DFT results

DFT (r2SCAN) gives Mg2AgGaSe4 (100) in No. 121 (d_slab = 6.0 Å) an electron affinity of 4.23 eV.
DFT (LDA) gives a sheet of TiMoSe4 in Cm (1 layer) a cleavage energy of 0.31 J/m2.
DFT (r2SCAN) predicts that an Au dopant on an Al site (Au_Al) in B2 ruthenium aluminide in No. 221 (1-in-16 replacement) has a density of states within about 0.4 eV of the Fermi level of 0.761 states/eV per atom.
r²SCAN+rVV10 gives Bi substituting for Sn in Na2CoSnO4 in P2/m (1 in 4) a substitution energy of 2.85 eV.
vdW-DF predicts that the neutral Pd self-interstitial (Pd_i) in PdTl2F5 in No. 123 (periodic cell with 32 atoms) has a density of states within about 0.4 eV of the Fermi level of 0.284 states/eV per atom.
PET-MAD-S 1.6 (machine-learned potential) gives MgHg2Se3 in Cm a volume of 28.6 Å³/atom.
DFT (r2SCAN) gives a neutral In vacancy (site 1 of 2) in CsTlIn2I4 in P2/m (32-atom cell) a largest spin moment on one atom of 0.085 μB.
HISS gives Mg3Y2 in No. 123 a density of states within about 0.4 eV of the Fermi level of 0.618 states/eV per atom.
DFT (r2SCAN) predicts that a (010)-oriented slab of Ag3MnF7 (thickness t ≈ 11 Å (ordered-cell indices), Na substitution at the outermost Ag sites) has a largest spin moment on one atom of 2.601 μB.
WC predicts that HfTa2NbC4 in No. 160 has a density of states within about 0.4 eV of the Fermi level of 0.305 states/eV per atom.
r²SCAN+rVV10 predicts that WAl4 in No. 1 has a density of states within about 0.4 eV of the Fermi level of 0.304 states/eV per atom.
hybrid DFT (HSE06) gives an As dopant on a Ti site (As_Ti) in anti-CdI2-type dititanium oxide (1-in-18 replacement) a density of states within about 0.4 eV of the Fermi level of 0.301 states/eV per atom.